infinite-layer CaCuO₂, neutral Ca vacancy defect (VCa), 32-atom supercell, elemental reference states by PBEsol -> defect formation enthalpy ΔHf 7.21 eV
Pb₂SnS₂Te [P3m1], (112̄0) surface plane, 6.5 Å thick film by PBE -> calculated Eg (direct) 0.704 eV
Ga4Se3S, neutral Se-on-Ga antisite (site 4 of 4) in a sheet, 32-atom cell by PBEsol (remark: doubtful) -> electron affinity χ 5.20 eV
InGaS2 [Pmn21], (100) surface, 3.8 Å film by r2SCAN -> calculated Eg (direct) 2.393 eV
MoS2, I substituting for S in a sheet, 7.14% I by r2SCAN (remark: doubtful) -> work function φ 4.71 eV
TlGaTe₂ (thallium gallium telluride) [I4/mcm], (100) surface plane, 4.2 Å thick film by r2SCAN -> specific surface energy 0.23 J m-2
AgSbBr₄ [P2/m], atomically thin sheet, 2-layer-thick film by PBE+D3(BJ) -> directionally averaged hole effective mass (harmonic mean) 1.353 m0
AlB₃N₂P₂ [Imm2] by r2SCAN -> cell length a 2.995 Å, unit-cell edge length b 14.68 Å, c-axis length 5.019 Å, D_calc 2.249 g/cm³, mean distance to the closest neighbouring atom 1.703 Å, mean P–neighbor distance (3 nearest neighbors) 1.826 Å
Pd2GeSi [P21/m], (001) surface, 12.6 Å film by MACE-MPA-0 (machine-learned potential) -> specific surface energy 1.05 J m-2
SnGe3AsS2Cl [Pm] by LDA -> calculated Eg (direct) 0.588 eV
MoSSe [Imm2], atomically thin sheet, 1L by PBE+D3(BJ) -> calculated Eg (direct) 1.594 eV
HfSSe, Hf-site Bi (BiHf) in a sheet, dopant: Bi, 25% by PBE -> thickness t measured between outermost atomic centres 3.101 Å, average bond length at the dopant site (6 nearest neighbors) 2.799 Å, change in the in-plane area per atom 5.055 %